Calculated properties

Sn3Si5 in Pm, Er substituting for Sn (site 1 of 3), 1 in 12 / hybrid DFT (HSE06) (remark: doubtful) / total magnetization of the cell: 2.75 μB / largest on-site spin moment: 2.937 μB
Rh₂Cd₅ in Pbam, orthorhombic, V_Rh⁰, supercell size: 28 atoms / DFT (r2SCAN) / average displacement of first-nearest-neighbor atoms away from the defect site: -0.024 angstrom / maximum change in position of a host atom: 0.148 angstrom
ordered In₀.₈Al₀.₂Sb in I-4m2, tetragonal / r2SCAN+rVV10 / electron effective mass: 0.03 m₀
α-Li₂O, Cr_Li, 1 out of 32 / hybrid DFT (HSE06) / theoretical electronic gap between occupied and empty levels: 2.884 eV / total magnetization of the cell: 5 μB / largest on-site spin moment: 4.089 μB